DFT results

Compound, Symmetry, System, Functional, Remark, Result
α-quartz silicon(IV) oxide, "P3_221, no. 154", "B_Si-Cu_i, charge +1, spin 1/2, about C1 symmetry, nucleus: O with 2 Si at 1.65 to 1.66 Å, 2.44 Å from the atom with the most spin", HSE, -, p-orbital spin population in the atom's PAW sphere 0.027 electrons
beta-trisilicon tetranitride, -, "H_i center, charge 0, spin 1/2, about C3h symmetry, nucleus: H with 3 N at 2.43 to 2.44 Å and 3 Si at 2.68 to 2.69 Å, part of the defect and with the most spin", HSE, this charge is never the stable one, ¹H isotropic hyperfine coupling constant 1375 MHz; ¹H dipolar hyperfine coupling T (A∥ = a_iso + 2T) 1.20 MHz; local spin population from Voronoi analysis 0.813 electrons; s-orbital spin population in the atom's PAW sphere 0.368 electrons
first intermediate in the aqueous cleavage of the Si-N bond of Si(NH2)3-N(CH3)2 (a cluster model of SiCN) by acid hydrolysis with H3O⁺, -, "3 further explicit waters, etchant at 1 mol/L, associative path; at this point: adduct", B3LYP-D4/C-PCM, -, internuclear distance of the scissile Si–N bond to the leaving group 2.002 Å; Si–O bond distance (new bond) 1.966 Å; angle between the newly bound group and the leaving group at the reaction center 178 °
H_fcc/Ru(0001) at θ_H = 1, -, "C atom (in C8H25N4Ti, which has no bond to the surface; bonded to 3 H and N; one of 8 alike) of reacted Ti(NMe2)4 (turned into C8H25N4Ti (with H from the slab, with no bond to the surface)), coverage 0.99 per nm²", r2SCAN on r2SCAN+rVV10 geometries, other products may be lower, ground-state QTAIM charge of C 0.25 e; max–min spread in initial-state C 1s chemical shifts among like atoms 0.96 eV
IrAl, "Pm-3m, no. 221", "substrate-free layer, 0.75 nm thick, parallel to the (100) plane, 5 atomic layers, both faces Al-terminated, 300 K, current along [010]", PBEsol + non-self-consistent spin-orbit coupling on rescaled r2SCAN geometries, "not checked against measurements; run without spin, though it may be magnetic", ballistic electrical conductance per unit transverse length 6.75 G₀/nm; conductance per unit cross-section in the ballistic limit 0.700 ×10¹⁵ S/m²; ballistic conductance per unit area relative to bulk 2.15; ratio of electrical conductivity to that of the bulk for a common constant relaxation time 1.11
amorphous InGaZnO4 cooled from the melt at 3 K/ps, -, "Ga atom (bonded to 4 O; 3.84 Å from the defect) at interstitial H (charge +1; as a hydroxyl; nearest metals Zn at 2.4 Å, In at 2.6 Å, In at 2.7 Å, In at 2.8 Å and In at 2.8 Å)", r²SCAN, such values missed their lab check; a learned potential made the glass, C_Q(⁷¹Ga) -13.2 MHz; EFG tensor asymmetry 0.57
"In-Ga-Zn oxide (amorphous, 3:1:2 metal atomic ratio)", -, "O atom (bonded to 1 In and 2 Zn; 3.24 Å from the defect) at interstitial H (charge -1; as H on metal; nearest metals Zn at 1.8 Å, In at 1.9 Å, In at 2.8 Å, Zn at 3.1 Å and Ga at 3.3 Å)", r²SCAN, "not checked against measurements; a learned potential made the glass; usually not the lowest form at this charge; without the cell's charged background, about 0.2 eV higher per unit of positive charge; with the core hole its sign may differ", "O 1s binding energy shift in the initial-state approximation, relative to the O mean in the pristine film -0.41 eV; O 1s binding energy shift without final-state effects, relative to the same atom in the absence of the defect -0.26 eV"
CH3C(CH2)CH2* on Al/Rh-terminated RhAl(110), -, -, rev-vdW-DF2, -, net QTAIM charge on the adsorbate -0.23 e; work function change upon adsorption at one adsorbate per 1.01 nm² -0.68 eV; highest harmonic wavenumber of the adsorbate 3083 cm⁻¹
"In-Ga-Zn oxide (amorphous, 1:1:2 metal atomic ratio)", -, "O atom (bonded to 1 Ga and 2 Zn; 2.83 Å from the defect) at an O vacancy holding one H (charge +1; as H on metal; the missing O was bonded to 2 In and 2 Zn; nearest metals Zn at 1.9 Å, In at 2.1 Å, In at 2.5 Å, Zn at 3.0 Å and Ga at 3.4 Å)", r²SCAN, such values missed their lab check; a learned potential made the glass, C_Q(¹⁷O) 4.65 MHz; EFG tensor asymmetry 0.58
"Si(100)-(2×1), with one NH2 and one H on each dimer, and every NH2 on the same side of the row", -, "reaction N-H* + SiMe3(NMe2) → N-SiMe3* + HNMe2 (SiMe3(NMe2) = (dimethylamino)trimethylsilane), 1.18 nm² cell, gas at 10 Pa", transition-state theory on HSE06-D3(BJ)//r2SCAN+rVV10, r2SCAN+rVV10 missed its lab check on sticking probabilities, "log10 of the net rate per site in s⁻¹ at 150 °C, ignoring competing reactions -11.7; log10 of the net rate per site in s⁻¹ at 250 °C, ignoring competing reactions -9.9; log10 of the net rate per site in s⁻¹ at 350 °C, ignoring competing reactions -8.7; log10 of the net rate per site in s⁻¹ at 450 °C, ignoring competing reactions -7.9"
aqueous cleavage of the Si-N bond of Si(NH2)3-N(SiH3)2 (a cluster model of silicon nitride) by water (helped by NH4⁺), -, "3 further explicit waters, etchant at 1 mol/L, associative path", LC-ωPBE-D3(BJ)/SMD//B3LYP-D4, this method missed its lab check, "G(INT3, adduct) − G(separated reactants) at 25 °C 5.6 kJ/mol; Gibbs free energy of the fourth transition state (2 H transfers) relative to the separated reactants at 25 °C 11.8 kJ/mol; ΔG of adduct intermediate IM4 with respect to the separate reactants at 25 °C -57.6 kJ/mol; Gibbs free energy of the fifth intermediate (adduct) relative to the separated reactants at 25 °C 15.2 kJ/mol; Gibbs energy of the sixth transition state relative to the separated reactants (H transfer, 25 °C) 19.0 kJ/mol; Gibbs free energy change ΔG from the free reactants to the 6th intermediate (adduct) at 25 °C 11.0 kJ/mol"
H2 on Si-terminated tetragonal MoSi2(112) with 9.7 preadsorbed H atoms per nm², -, 1.24 nm² cell, optB88-vdW//rev-vdW-DF2, the same calculation in rev-vdW-DF2 missed its lab check on clean surfaces, Ead (negative = bound) -0.10 eV; ΔE_ads relative to the clean surface (positive = weaker adsorption) -0.02 eV
gold, "Fm-3m, no. 225", "freestanding [111]-oriented nanowire, 1.47 nm in diameter,, 69 atoms per repeat, 300 K, current along the wire", RPBE on rescaled r2SCAN geometries, not checked against measurements; the k-mesh may miscount a channel, ballistic electrical conductance for a chemical potential shift of -0.2 eV 13.6 G₀; ballistic electrical conductance for a chemical potential shift of -0.1 eV 12.1 G₀; ballistic electrical conductance for a chemical potential shift of +0.1 eV 10.8 G₀; ballistic electrical conductance for a chemical potential shift of +0.2 eV 12.2 G₀
gaseous ZrCp(OH)⁺, -, "doublet, cation of: (cyclopentadienyl)(hydroxo)zirconium", ωB97X-D3(BJ), -, shortest Zr–C bond length (central atom to ligand) 2.383 Å; longest center-to-ligand Zr–C distance 2.502 Å; d(Zr–O) 1.906 Å; Cp–Zr–O bond angle 170 °
"In-Ga-Zn oxide (amorphous, 1:1:4 metal atomic ratio)", -, "Zn atom (bonded to 4 O at 1.86 to 2.10 Å), defect-free, quenched sample 1", HSE06 on r2SCAN geometries, "such values missed their lab check; a learned potential made the glass; the sign means little, as η is near 1", ⁶⁷Zn quadrupolar coupling constant C_Q 21.3 MHz
alpha-quartz germanium oxide, -, "v_Ge-H_i, in its lowest form at each charge", r²SCAN, not checked against measurements, (0/-) level relative to the valence band maximum 2.08 eV; ∂(ε(0/-1) − E_VBM)/∂P -21 meV/GPa; pressure coefficient of EC − ε(0/-1) 63 meV/GPa
diamond-cubic Ge, Fd-3m, "Ag migration by the interstitial mechanism, path: the lowest for long-range travel, charge +1", HSE, -, barrier height for migration 0.30 eV
monoclinic zirconium oxide, "P2_1/c, no. 14", "Ni interstitial migration, path: the lowest for long-range travel within one plane, charge 0", r²SCAN, not checked against measurements, "Em(ΔV/V0 = -1.5%, hydrostatic strain) 1.814 eV; Em(ΔV/V0 = +1.5%, hydrostatic strain) 1.562 eV; migration energy at -2% biaxial strain in the (001) plane 1.853 eV; migration energy at +2% biaxial strain in the (001) plane 1.492 eV; migration energy at -1% strain under uniaxial stress along [100] 1.758 eV; migration energy at +1% strain under uniaxial stress along [100] 1.627 eV"
reaction TaCp2* → Ta(cyclo[CCHCHCHCH])(Cp)* + H* on Si-terminated TaSi2(10-12), -, -, harmonic transition-state theory on optB88-vdW//rev-vdW-DF2, the same calculation in rev-vdW-DF2 missed its lab check on barriers; the surface itself rearranges, "log10 of the forward rate coefficient in s⁻¹ at 200 °C 10.1; log10 of the forward rate coefficient in s⁻¹ at 300 °C 10.5; log10 of the forward rate coefficient in s⁻¹ at 400 °C 10.8; log10 of the reverse rate constant in s⁻¹ at 300 °C, per site at unit coverages 2.5"
free pair of neutral potassium and germanium atoms, -, "lowest electronic state found, relative to the separate atoms", scalar-relativistic ωB97M-V, not checked against measurements, interatomic potential energy U(r) at r = 0.5 Å 1157.0 eV; interatomic potential energy U(r) at r = 0.6 Å 626.7 eV; interatomic potential energy U(r) at r = 0.7 Å 371.1 eV; interatomic potential energy U(r) at r = 0.8 Å 236.7 eV; interatomic potential energy U(r) at r = 0.9 Å 157.2 eV; interatomic potential energy U(r) at r = 1 Å 105.6 eV
gaseous CuO2⁻, -, anion of: copper dioxide, ωB97M-V//ωB97X-D3(BJ), -, lowest-energy spin multiplicity 3
"In-Ga-Zn oxide (amorphous, 4:1:1 metal atomic ratio)", -, "18 O atoms (those within 4 Å of the defect) at an O vacancy holding two H (charge 0; as two H on metals; the missing O was bonded to 3 In and 1 Ga; nearest metals In at 2.2 Å, In at 2.2 Å, In at 2.2 Å, Ga at 2.3 Å and In at 3.1 Å)", r²SCAN, not checked against measurements; a learned potential made the glass, "mean O 1s binding energy shift in the initial-state approximation, relative to the same atoms without the defect 0.03 eV"
the gas-phase dissociation CuCl(py)⁺ → Cu(py)⁺ + Cl, -, py: pyridine, ωB97M-V//ωB97X-D3(BJ), not checked against measurements; the double hybrid and the other functionals disagree, reaction energy for dissociation at 0 K 1.92 eV
Pt(111) with 0.9 F per nm² on its terrace, -, "etch step *PtF + *F → PtF2(g) (the Pt is an adatom, and takes F from the terrace), 1.07 nm² cell", rev-vdW-DF2//r2SCAN+rVV10, not checked against measurements; its electronic state is in doubt; the product is barely a minimum, "energy change of the surface reaction up to the adsorbed products, without desorption 0.20 eV"